{"formula": "CsFeO6I", "sg": "P312, trigonal", "case": "at 5 GPa", "xc": "PBEsol", "index of refraction n for 589 nm light": 2.920, "extinction coefficient k at 589 nm": 0.295, "index of refraction n for 193 nm light": 1.607, "absorption edge at α = 10 μm⁻¹ [eV]": 2.218}
{"formula": "Cu2NiAl3", "sg": "P4/mmm", "xc": "PBEsol", "remark": "doubtful: two programs disagree under PBEsol", "index of refraction n for 589 nm light": 2.704, "index of refraction n for 193 nm light": 1.154}